tetragonal NbMoSi4 (P4/mmm) by SevenNet-0 (machine-learned potential) => cell volume per atom 14.3 A^3/atom
BaSrZnN2 (I4mm) by PBE0 => calculated band gap 2.23 eV
In4N2PAs (I-4) by DFT-PBEsol (remark: without LO-TO splitting) => highest phonon wavenumber at q = 0 (without LO–TO splitting) 502 1/cm
tetragonal Cs2SeI4 (I4/mmm), (001) biaxial strain, ε∥ = +2.4%, ε⊥ = 0 by DD-RSH-CAM => calculated direct band gap 3.792 eV